DFT results

We ran PET-OMat-S (machine-learned potential) on ordered Mg0.25Zn0.75ZrRh [I4mm] (uniaxial [001] strain of -0.8%) and found that its volume is 17.0 Å³ per atom.